Relaxed structures from a DFT study of these cases:
- the reaction Fe* + 2 HCl(g) + 2 N2H4(g) → FeCl2(N2H4)2(g) + H2(g) at the added Fe atom (originally bonded to 4 Fe) on Fe(110) with an adatom
- the etch reaction Fe(s) + 2 HCl(g) + 2 N2H4(g) → FeCl2(N2H4)2(g) + H2(g) of bulk Fe (Im-3m)

They can include metastable forms and reference structures, such as a clean host or a free molecule. Learned potentials proposed many of the starting structures, and made any amorphous part.

A slab (2 Cl, 76 Fe, 8 H and 4 N atoms, net moment 212.5 μB), relaxed in r2SCAN+rVV10 with the first 25 atoms held:
90
Lattice="14.2745 0 0 7.1372 10.0936 0 0 0 25" pbc="T T F"
Fe 0 0 6
Fe 2.855 0 6
Fe 5.71 0 6
Fe 8.565 0 6
Fe 11.42 0 6
Fe 1.427 2.019 6
Fe 4.282 2.019 6
Fe 7.137 2.019 6
Fe 9.992 2.019 6
Fe 12.847 2.019 6
Fe 2.855 4.037 6
Fe 5.71 4.037 6
Fe 8.565 4.037 6
Fe 11.42 4.037 6
Fe 14.274 4.037 6
Fe 4.282 6.056 6
Fe 7.137 6.056 6
Fe 9.992 6.056 6
Fe 12.847 6.056 6
Fe 15.702 6.056 6
Fe 5.71 8.075 6
Fe 8.565 8.075 6
Fe 11.42 8.075 6
Fe 14.274 8.075 6
Fe 17.129 8.075 6
Fe 4.283 0.001 7.998
Fe 7.125 0.001 7.987
Fe 2.852 2.021 7.992
Fe 5.71 2.025 8.008
Fe 8.548 2.026 7.958
Fe 11.448 2.021 7.952
Fe 14.283 2.015 7.989
Fe 4.283 4.042 8.009
Fe 7.127 4.048 8.023
Fe 10.012 4.04 8.011
Fe 12.837 4.037 8.033
Fe 15.7 4.038 8.003
Fe 11.428 6.05 7.997
Fe 5.706 6.06 8.015
Fe 8.567 6.057 7.994
Fe 14.27 6.055 7.989
Fe 17.12 6.056 8.007
Fe 7.137 8.074 8.004
Fe 9.998 8.071 8.013
Fe 12.847 8.074 8.012
Fe 15.698 8.076 8.003
Fe 18.552 8.071 8.033
Fe 8.572 10.087 7.992
Fe 17.138 10.091 7.988
Fe 19.984 10.083 8.016
Fe 10.032 2.005 9.855
Fe 12.829 1.996 9.95
Fe 0.032 0.021 9.993
Fe 5.727 0.011 10.005
Fe 8.544 0.043 9.97
Fe 1.441 2.019 10.01
Fe 4.257 1.99 9.983
Fe 7.148 2.02 10.025
Fe 8.624 4.047 10.007
Fe 14.264 4.013 9.997
Fe 17.129 4.045 10.01
Fe 15.657 6.034 9.996
Fe 7.163 6.056 10.002
Fe 10.015 6.074 9.967
Fe 12.841 6.051 9.977
Fe 18.536 6.074 10.002
Fe 5.793 8.079 10.044
Fe 8.558 8.073 10.016
Fe 11.437 8.08 10.026
Fe 14.28 8.08 10.02
Fe 17.018 8.074 10.047
Fe 9.989 10.084 9.998
Fe 11.4 0.003 10.07
Fe 5.623 4.048 10.056
Fe 11.415 4.028 10.238
Cl 18.539 8.159 11.837
Fe 8.869 1.959 11.871
Cl 7.031 3.744 11.996
N 11.384 3.731 12.397
H 15.802 9.543 12.415
H 11.893 2.856 12.513
H 9.527 4.377 12.643
N 10.049 3.546 12.935
H 11.883 4.469 12.892
H 6.628 0.627 13.039
N 8.572 0.244 13.067
N 7.282 0.249 13.724
H 9.279 0.112 13.786
H 14.131 9.376 13.865
H 10.077 3.54 13.956

A slab (2 Cl, 76 Fe, 8 H and 4 N atoms, net moment 212.5 μB), relaxed in r2SCAN+rVV10 with the first 25 atoms held:
90
Lattice="14.2745 0 0 7.1372 10.0936 0 0 0 25" pbc="T T F"
Fe 0 0 6
Fe 2.855 0 6
Fe 5.71 0 6
Fe 8.565 0 6
Fe 11.42 0 6
Fe 1.427 2.019 6
Fe 4.282 2.019 6
Fe 7.137 2.019 6
Fe 9.992 2.019 6
Fe 12.847 2.019 6
Fe 2.855 4.037 6
Fe 5.71 4.037 6
Fe 8.565 4.037 6
Fe 11.42 4.037 6
Fe 14.274 4.037 6
Fe 4.282 6.056 6
Fe 7.137 6.056 6
Fe 9.992 6.056 6
Fe 12.847 6.056 6
Fe 15.702 6.056 6
Fe 5.71 8.075 6
Fe 8.565 8.075 6
Fe 11.42 8.075 6
Fe 14.274 8.075 6
Fe 17.129 8.075 6
Fe 7.119 0 7.979
Fe 9.989 0.007 7.966
Fe 2.856 2.018 7.987
Fe 5.706 2.021 8.008
Fe 8.539 2.028 7.97
Fe 11.442 2.017 7.993
Fe 14.283 2.021 7.996
Fe 4.28 4.04 8.001
Fe 7.125 4.044 8.025
Fe 10.004 4.032 8.016
Fe 12.841 4.032 8.034
Fe 15.709 4.039 8.001
Fe 11.431 6.041 7.991
Fe 14.277 6.049 8.008
Fe 5.703 6.054 8.007
Fe 8.565 6.05 8.005
Fe 17.12 6.062 8.002
Fe 7.14 8.069 8.009
Fe 10.003 8.065 7.999
Fe 12.848 8.067 8.007
Fe 15.689 8.079 7.996
Fe 18.559 8.074 8.005
Fe 8.565 10.086 8.004
Fe 11.42 10.09 8.008
Fe 20.011 10.086 7.993
Fe 9.944 1.979 9.928
Fe 18.561 10.081 9.944
Fe 5.737 0.001 10.011
Fe 8.513 0.008 9.953
Fe 1.451 2.035 9.986
Fe 4.258 1.984 9.983
Fe 7.132 2.024 10.042
Fe 12.904 2.007 10.018
Fe 5.603 4.041 10.045
Fe 14.297 4.044 9.99
Fe 2.867 4.052 10.011
Fe 8.628 4.063 10.014
Fe 10.047 6.048 9.969
Fe 12.833 6.038 9.99
Fe 7.121 6.064 10.006
Fe 15.711 6.074 10.023
Fe 18.517 6.095 9.99
Fe 5.738 8.047 10.024
Fe 8.58 8.044 9.994
Fe 11.433 8.074 10.014
Fe 14.268 8.069 10.02
Fe 17.093 8.137 10.027
Fe 9.972 10.073 10.005
Fe 7.209 10.077 10.055
Fe 11.398 3.979 10.156
Fe 10.049 0.32 11.84
Cl 7.148 3.968 11.842
Cl 12.753 0.265 11.97
N 11.385 3.233 12.281
H 12.248 2.73 12.483
H 9.431 2.87 12.462
N 10.29 2.397 12.752
H 11.413 4.115 12.793
H 7.512 1.034 12.854
H 15.432 8.907 12.984
N 15.916 9.71 13.395
N 7.867 0.686 13.748
H 10.277 2.365 13.773
H 7.058 0.287 14.221
H 16.372 9.403 14.249

A slab (2 Cl, 76 Fe, 8 H and 4 N atoms, net moment 212.7 μB), relaxed in r2SCAN+rVV10 with the first 25 atoms held:
90
Lattice="14.2745 0 0 7.1372 10.0936 0 0 0 25" pbc="T T F"
Fe 0 0 6
Fe 2.855 0 6
Fe 5.71 0 6
Fe 8.565 0 6
Fe 11.42 0 6
Fe 1.427 2.019 6
Fe 4.282 2.019 6
Fe 7.137 2.019 6
Fe 9.992 2.019 6
Fe 12.847 2.019 6
Fe 2.855 4.037 6
Fe 5.71 4.037 6
Fe 8.565 4.037 6
Fe 11.42 4.037 6
Fe 14.274 4.037 6
Fe 4.282 6.056 6
Fe 7.137 6.056 6
Fe 9.992 6.056 6
Fe 12.847 6.056 6
Fe 15.702 6.056 6
Fe 5.71 8.075 6
Fe 8.565 8.075 6
Fe 11.42 8.075 6
Fe 14.274 8.075 6
Fe 17.129 8.075 6
Fe 8.551 2.023 7.947
Fe 11.445 2.019 7.946
Fe 1.432 0.001 8.008
Fe 2.854 2.025 7.994
Fe 5.691 2.017 7.965
Fe 14.29 2.02 7.977
Fe 4.294 4.045 8.025
Fe 7.119 4.044 8.011
Fe 10.005 4.04 8.018
Fe 12.836 4.04 8.043
Fe 15.706 4.041 8.008
Fe 11.421 6.048 7.998
Fe 5.715 6.065 8.021
Fe 8.56 6.053 7.995
Fe 14.277 6.052 8
Fe 17.125 6.056 7.999
Fe 7.146 8.076 7.997
Fe 9.996 8.072 8.003
Fe 12.843 8.066 8
Fe 15.7 8.073 8.015
Fe 18.549 8.072 8.011
Fe 11.418 10.089 8.003
Fe 14.271 10.084 7.996
Fe 17.135 10.089 8.023
Fe 19.98 10.088 8.017
Fe 10.022 2.03 9.844
Fe 7.091 1.994 9.902
Fe 12.853 2.035 9.926
Fe 2.865 0.014 10.014
Fe 14.267 0.02 10.018
Fe 4.294 2.004 9.987
Fe 15.699 2.017 9.997
Fe 2.864 4.016 10.018
Fe 8.574 4.005 10.022
Fe 14.288 4.037 10.011
Fe 12.827 6.031 9.977
Fe 15.711 6.045 10.007
Fe 9.993 6.084 9.954
Fe 18.509 6.071 9.982
Fe 14.254 8.041 10.003
Fe 5.742 8.069 9.963
Fe 8.568 8.107 10.001
Fe 11.432 8.077 10.015
Fe 12.845 10.077 10.016
Fe 8.506 0.028 10.064
Fe 11.48 0.008 10.103
Fe 5.668 4.035 10.103
Fe 7.211 6.091 10.068
Fe 17.094 8.073 10.064
Fe 11.388 4.016 10.281
Fe 8.65 2.142 11.795
Cl 7.027 4.679 11.988
Cl 17.186 9.654 11.977
N 11.346 3.636 12.424
H 11.815 2.733 12.486
H 7.157 0.382 12.763
H 9.533 4.356 12.809
N 10.016 3.476 12.988
H 11.89 4.316 12.954
H 6.074 2.521 13.224
N 7.517 1.162 13.32
N 6.452 1.912 13.946
H 10.078 3.359 14
H 8.087 0.766 14.061
H 5.703 1.27 14.192

A molecule (2 Cl, 1 Fe, 8 H and 4 N atoms, net moment 4 μB), relaxed in r2SCAN+rVV10:
15
pbc="F F F"
Fe -1.177 0.005 -1.003
Cl -2.499 -1.693 -0.532
Cl -0.912 1.708 -2.375
N -0.752 0.685 1.006
N -0.447 -0.477 1.802
H -1.461 1.274 1.434
H 0.109 1.218 0.908
H -1.203 -1.136 1.636
H -0.44 -0.237 2.788
N 0.87 -0.686 -0.904
N 1.711 0.471 -0.725
H 1.177 -1.273 -1.675
H 0.907 -1.222 -0.041
H 2.684 0.227 -0.876
H 1.43 1.135 -1.443

A molecule (2 Cl, 1 Fe, 8 H and 4 N atoms, net moment 4 μB), relaxed in r2SCAN+rVV10:
15
pbc="F F F"
Fe 0.831 0.606 -0.834
Cl 2.373 1.616 0.377
Cl 0.025 0.086 -2.825
N 0.623 -1.235 0.248
N 1.876 -1.72 0.767
H 0.284 -1.917 -0.423
H -0.093 -1.14 0.966
H 1.712 -2.29 1.59
H 2.404 -0.899 1.048
N -0.994 1.46 -0.065
N -2.028 0.457 -0.112
H -0.849 1.721 0.905
H -1.253 2.302 -0.575
H -2.942 0.892 -0.021
H -1.971 0.062 -1.048
